{"formula": "rhombohedral K2MgC2O6", "sg": "R-3m", "case": "Na_Mg defect, 1 of 4 replaced", "xc": "optB86b-vdW", "remark": "doubtful: it includes the strain energy of another functional's geometry", "substitution energy [eV]": 3.30}
{"formula": "monoclinic TaTe4 (tantalum tetratelluride)", "sg": "C2/c", "case": "As_Ta defect, 1 of 6 replaced", "xc": "PET-OMat-S (machine-learned potential)", "substitution energy [eV]": 2.36}
{"formula": "tetragonal Pt5Au", "sg": "P4/mmm", "case": "Al_Pt defect (site 3 of 3), 1 of 20 replaced", "xc": "MS0", "remark": "doubtful: it includes the strain energy of another functional's geometry", "substitution energy [eV]": -3.27}
{"formula": "rutile germanium dioxide", "case": "Ir_Ge defect, 1 of 8 replaced", "xc": "PET-OMat-S+D3(BJ) (machine-learned potential)", "substitution energy [eV]": 3.46}
{"formula": "trigonal ZrTi2Pt3Si3", "sg": "P3m1", "case": "Al_Si defect (site 1 of 3), 1 of 12 replaced", "xc": "DFT-HSE06", "remark": "doubtful: it includes the strain energy of another functional's geometry", "substitution energy [eV]": 0.85}
{"formula": "rhombohedral Li2MgCoF6", "sg": "R3", "case": "Pb_Li defect (6-fold site), 1 of 8 replaced", "xc": "r2SCAN+rVV10", "substitution energy [eV]": 4.95}
{"formula": "monoclinic In5Al3PSb7", "sg": "Pm", "case": "Sn_Sb defect (site 4 of 7), 1 of 14 replaced", "xc": "DFT-HSE06", "remark": "doubtful: it includes the strain energy of another functional's geometry", "substitution energy [eV]": 1.20}
{"formula": "monoclinic HfGeN2O", "sg": "Cm", "case": "Sb_N defect (next to 2 Ge and 1 Hf), 1 of 14 replaced", "xc": "DFT-PBEsol", "substitution energy [eV]": 1.61}